## In<sub>2</sub>Se (P-3m1), biaxial ε<sub>∥</sub> = -1%, (11-20) plane
r²SCAN results
average DOS within approximately ±0.2 eV of the Fermi level: 0.290 states/eV per atom
average band velocity magnitude at E<sub>F</sub>: 8.474 10⁵ m/s
ΔE vs. the undeformed cell: 1.127 meV atom⁻¹
mean in-plane stress (negative in compression): -0.672 GPa

## Sc<sub>2</sub>PBi (P6<sub>3</sub>/mmc), at 1 GPa
HSE06 results
lowest zone-center optical phonon frequency (negative if imaginary): 61.23 cm⁻¹

## LiAgNaSb (P6<sub>3</sub>mc), +1% biaxial strain in (0001), no Poisson relaxation
r²SCAN results
mean nearest-neighbour distance: 2.879 Å
shortest Na–X distance (X in the first shell): 2.906 Å
maximum distance from Na to its first-shell neighbors: 3.716 Å

## Au<sub>2</sub>BaSiTe<sub>3</sub>Se (P1), +1.6% axial strain along [100] at fixed cross-section
PBEsol results
remark: without LO-TO splitting
highest optical phonon frequency at Γ: 372 cm⁻¹

## Y<sub>3</sub>Sc<sub>4</sub>N<sub>7</sub> (Immm)
r²SCAN results
heat of formation: -2.0 eV/atom

## AlZn<sub>2</sub>Mo (P4/mmm)
r²SCAN results
heat of formation: -0.1 eV/atom

## MgHgSn2P4 (I-4), +1.6% uniaxial strain along [001], other dimensions held
HSE06 results
lowest zone-center optical phonon frequency (negative if imaginary): 55.33 cm⁻¹

## Al<sub>2</sub>La<sub>6</sub>NO (Fm-3m)
PET-OMAD-S (machine-learned potential) results
bulk modulus: 64 GPa